First-principles data

| crystal | symmetry | method | electron effective mass [electron masses] |
|---|---|---|---|
| Be2 F5 Rb1 | C2 | PBEsol | 0.59 |
| Cu1 In1 Se4 Si1 | I-4 | LDA | 0.14 |